First-principles data

PET-OMat-S (machine-learned potential) predicts that NbV5IrAu (space group Pmm2) has a volume of 14.7 Å³/atom.

r²SCAN+rVV10 predicts that an isolated sheet of rhombohedral magnesium diiodide (MgI2) (space group #166) (2 monolayers) has an electron affinity of 2.59 eV.

r²SCAN predicts that the (110) face of fluorite neptunia (7.5-Å-thick slab) has a net magnetic moment of 1.00 μB/atom.

HSE06 gives Sn substituting for Sb (site 2 of 2) in GaAl3P2Sb2 (space group Cm) (1 in 12) (remark: doubtful) a theoretical widest gap near the Fermi level of 0.698 eV.

r²SCAN predicts that a Tl-on-Pb substitution (site 2 of 2) in orthorhombic lead cadmium telluride Pb3CdTe4 (space group #65) (1 of 12 replaced) has a substitution energy of 0.49 eV.

r²SCAN gives Fe substituting for Ta in Ta2SnO6 (space group C2/c) (1 in 8) (remark: doubtful: differences from other cells or methods may come from unequal k-meshes, smearings or other settings) a largest spin moment on one atom of 1.888 μB.

SevenNet-l3i5 (machine-learned potential) gives the (010) face of monoclinic titanium tungsten molybdenum carbide Ti2WMoC4 (space group #12) (7.6-Å-thick slab) a surface energy of 2.96 J/m2.

PBEsol predicts that a Zn-on-Tl substitution in cubic francium thallium rhodium fluoride Fr2TlRhF6 (space group #225) (1 of 4 replaced) has a substitution energy of 2.11 eV.

PBEsol0 gives monoclinic Ba2ZnSi2O7 (space group #15) a theoretical widest gap near the Fermi level of 6.683 eV and a theoretical gap between filled and empty levels of 6.683 eV.

r²SCAN gives a neutral Zn vacancy (site 2 of 2) in monoclinic MgZn3Si2O8 (space group #5) (28-atom simulation cell) a net spin moment of the cell of 2 μB and a largest spin moment on one atom of 0.293 μB.

r²SCAN+rVV10 predicts that monoclinic Zr2In intermetallic (space group #12) has a density of states within about 0.2 eV of the Fermi level of 0.574 states/eV per atom.

LDA (VWN) predicts that Np4As3P (space group Im-3m) has a density of states within about 0.4 eV of the Fermi level of 2.582 states/eV per atom, a spin polarisation near the Fermi level of 86.80 % and a largest spin moment on one atom of 3.492 μB.